DFT results

At the r²SCAN+rVV10 level, a shorted capacitor of wurtzite AlN (0001) between NiAl(110) electrodes (8 cation planes thick, CsCl-type NiAl strained to fit the film, abrupt single-domain model, polarized from bottom to top, with one N moved from the film's outermost layer into the electrode at the bottom interface, one per 42 Å², neutral cell, planes counted from the interface that the polarization points away from) (remark: not checked against measurements; the electrode is strained by up to 6.0%; an electrode reconstructed) shows a shift of the local bands in cation layer 1 caused by the defect, measured from the Fermi energy of -0.12 eV, a shift of the local bands in cation layer 2 caused by the defect, measured from the Fermi energy of 0.17 eV, a shift of the local bands in cation layer 3 caused by the defect, measured from the Fermi energy of 0.17 eV, a shift of the local bands in cation layer 4 caused by the defect, measured from the Fermi energy of 0.14 eV, a shift of the local bands in cation layer 5 caused by the defect, measured from the Fermi energy of 0.10 eV and a shift of the local bands in cation layer 6 caused by the defect, measured from the Fermi energy of 0.07 eV.